{"compound": "Cr2CdTe4", "space_group": "Fd-3m, No. 227", "method": "r2SCANh", "calculated bandgap [eV]": 0.57}